Simulation summary

r²SCAN gives an H atom (neighbours Ga at 1.60 Å (which has 3 O), Zn at 1.82 Å (4 O); nearest O at 2.62 and 2.63 Å) at an O vacancy holding two H (charge 0; as two H on metals; the missing O was bonded to 2 Ga and 1 Zn; nearest metals Ga at 1.7 Å, Ga at 1.9 Å, Zn at 2.0 Å, Zn at 3.0 Å and Ga at 3.1 Å) in amorphous Ga-Zn oxide (Ga:Zn = 2:1) (remark: such values missed their lab check, which had only other elements; a learned potential made the glass) a ²H quadrupolar coupling constant (C_Q) of 0.074 MHz and an EFG tensor asymmetry of 0.30.

LAK on r²SCAN geometries gives an H atom (neighbours Ga at 1.55 Å (which has 3 O), Zn at 1.89 Å (3 O); nearest O at 2.32 and 2.70 Å; H at 2.15 Å) at an O vacancy holding two H (charge 0; as two H on metals; the missing O was bonded to 2 Ga and 1 Zn; nearest metals Zn at 1.7 Å, Ga at 2.3 Å, Ga at 2.3 Å, Zn at 3.4 Å and Ga at 3.4 Å) in a-Ga-Zn-O (cation ratio Ga:Zn = 1:2) (remark: such values missed their lab check, which had only other elements; a learned potential made the glass) a ²H quadrupolar coupling constant (C_Q) of 0.084 MHz and an EFG tensor asymmetry of 0.27.

HSE06 on r²SCAN geometries predicts that an H atom (of a hydroxyl; nearest O at 0.970 and 2.38 Å; its O has Ga at 2.00 Å (which has 5 O), In at 2.30 Å (6 O), In at 2.50 Å (5 O)) at interstitial H (charge -1; as a hydroxyl; nearest metals Ga at 2.4 Å, In at 2.7 Å, In at 2.8 Å, Ga at 2.8 Å and In at 3.0 Å) in a-In-Ga-O (cation ratio In:Ga = 2:1) (remark: such values missed their lab check, which had only other elements; a learned potential made the glass; it may ionize in a larger cell; metals trap two of the electrons, and in HSE06 such forms are almost never as stable as charge +1) has a ²H quadrupolar coupling constant (C_Q) of 0.294 MHz and an EFG tensor asymmetry of 0.03.

LAK on r²SCAN geometries gives an H atom (of a hydroxyl; nearest O at 0.976 and 2.20 Å; its O has In at 2.16 Å (which has 5 O), In at 2.36 Å (6 O)) at interstitial H (charge +1; as a hydroxyl; nearest metals In at 2.6 Å, In at 2.6 Å, In at 3.0 Å, In at 3.4 Å and In at 3.4 Å) in amorphous In-Ga oxide (In:Ga = 1:1) (remark: such values missed their lab check, which had only other elements; a learned potential made the glass) a ²H quadrupolar coupling constant (C_Q) of 0.271 MHz and an EFG tensor asymmetry of 0.06.

HSE06 on r²SCAN geometries gives an H atom (neighbours Zn at 1.75 Å (which has 3 O), In at 1.84 Å (5 O); nearest O at 2.51 and 2.82 Å) at interstitial H (charge -1; as H on metal; nearest metals Zn at 1.8 Å, In at 1.8 Å, Zn at 3.2 Å, Ga at 3.4 Å and Ga at 3.7 Å) in a-InGaZnO (In:Ga:Zn = 4:1:1) (remark: such values missed their lab check, which had only other elements; a learned potential made the glass; usually not the lowest form at this charge; includes a lasting rearrangement of the glass) a ²H quadrupolar coupling constant (C_Q) of 0.067 MHz and an EFG tensor asymmetry of 0.21.

r²SCAN gives an H atom (of a hydroxyl; nearest O at 0.989 and 1.75 Å; its O has Ga at 1.84 Å (which has 4 O), Zn at 2.11 Å (5 O)) at an O vacancy holding two H (charge +2; as one H on metal and a hydroxyl; the missing O was bonded to 2 Ga and 1 Zn; nearest metals Ga at 1.7 Å, Zn at 2.1 Å, Ga at 2.9 Å, Ga at 3.1 Å and Zn at 3.3 Å) in a-InGaZnO (In:Ga:Zn = 1:2:1) (remark: such values missed their lab check, which had only other elements; a learned potential made the glass; includes a lasting rearrangement of the glass) a ²H quadrupolar coupling constant (C_Q) of 0.219 MHz and an EFG tensor asymmetry of 0.12.

HSE06 on r²SCAN geometries gives an H atom (neighbours Zn at 1.66 Å (which has 3 O), In at 1.85 Å (5 O); nearest O at 2.36 and 2.42 Å) at an O vacancy with one H 4.4 Å away (charge -1; as H on metal; the missing O was bonded to 2 In and 2 Zn; the metals nearest to the vacant site are In at 1.8 Å, In at 2.0 Å, Zn at 2.2 Å, Zn at 3.2 Å and In at 3.5 Å) in a-In-Zn-O (cation ratio In:Zn = 2:1) (remark: such values missed their lab check, which had only other elements; a learned potential made the glass; the structure isn't a minimum in HSE06; it may ionize in a larger cell; metals trap two of the electrons, and in HSE06 such forms are almost never as stable as charge +1) a ²H quadrupolar coupling constant (C_Q) of 0.053 MHz and an EFG tensor asymmetry of 0.88.

r²SCAN predicts that an H atom (neighbours Ga at 1.65 Å (which has 3 O), Zn at 1.75 Å (3 O); nearest O at 2.54 and 2.62 Å) at an O vacancy holding two H (charge 0; as two H on metals; the missing O was bonded to 2 In, 1 Ga and 1 Zn; nearest metals Zn at 1.7 Å, Ga at 2.0 Å, In at 2.8 Å, In at 2.8 Å and In at 3.2 Å) in a-InGaZnO (In:Ga:Zn = 3:2:1) (remark: such values missed their lab check, which had only other elements; a learned potential made the glass; includes a lasting rearrangement of the glass) has a ²H quadrupolar coupling constant (C_Q) of 0.087 MHz and an EFG tensor asymmetry of 0.07.

HSE06 on r²SCAN geometries predicts that an H atom (of a hydroxyl; nearest O at 1.028 and 1.54 Å; its O has Zn at 1.99 Å (which has 4 O), Zn at 2.01 Å (4 O), Zn at 2.04 Å (4 O)) at interstitial H (charge -1; as a hydroxyl; nearest metals Zn at 2.2 Å, Zn at 2.3 Å, Zn at 2.4 Å, Zn at 2.5 Å and Zn at 2.8 Å) in a-Ga-Zn-O (cation ratio Ga:Zn = 1:1) (remark: such values missed their lab check, which had only other elements; a learned potential made the glass; metals trap two of the electrons; includes a lasting rearrangement of the glass) has a ²H quadrupolar coupling constant (C_Q) of 0.137 MHz and an EFG tensor asymmetry of 0.09.

LAK on r²SCAN geometries predicts that an H atom (of a hydroxyl; nearest O at 0.995 and 1.65 Å; its O has Zn at 2.04 Å (which has 4 O), Zn at 2.12 Å (5 O), Zn at 2.34 Å (4 O)) at interstitial H (charge -1; as a hydroxyl; nearest metals Zn at 2.3 Å, Zn at 2.4 Å, Zn at 2.5 Å, Ga at 2.5 Å and Zn at 2.7 Å) in a-Ga-Zn-O (cation ratio Ga:Zn = 1:5) (remark: such values missed their lab check, which had only other elements; a learned potential made the glass; metals trap two of the electrons, and in HSE06 such forms are almost never as stable as charge +1; includes a lasting rearrangement of the glass) has a ²H quadrupolar coupling constant (C_Q) of 0.199 MHz and an EFG tensor asymmetry of 0.05.

LAK on r²SCAN geometries gives an H atom (neighbours Zn at 1.59 Å (which has 3 O), Zn at 1.68 Å (3 O), In at 2.40 Å (4 O); nearest O at 2.49 and 2.56 Å) at an O vacancy holding one H (charge -1; as H on metal; the missing O was bonded to 1 In and 3 Zn; nearest metals In at 1.7 Å, Zn at 1.9 Å, Zn at 2.0 Å, Zn at 2.2 Å and Zn at 3.1 Å) in a-In-Zn-O (cation ratio In:Zn = 1:3) (remark: such values missed their lab check, which had only other elements; a learned potential made the glass; it may ionize in a larger cell; metals trap two of the electrons, and in HSE06 such forms are almost never as stable as charge +1) a ²H quadrupolar coupling constant (C_Q) of 0.095 MHz and an EFG tensor asymmetry of 0.20.

LAK on r²SCAN geometries predicts that an H atom (of a hydroxyl; nearest O at 0.984 and 1.80 Å; its O has Ga at 1.88 Å (which has 4 O), Ga at 1.91 Å (5 O)) at interstitial H (charge +1; as a hydroxyl; nearest metals Ga at 2.6 Å, Ga at 2.6 Å, Ga at 2.7 Å, Ga at 3.1 Å and In at 3.3 Å) in a-In-Ga-O (cation ratio In:Ga = 1:2) (remark: such values missed their lab check, which had only other elements; a learned potential made the glass; includes a lasting rearrangement of the glass) has a ²H quadrupolar coupling constant (C_Q) of 0.231 MHz and an EFG tensor asymmetry of 0.09.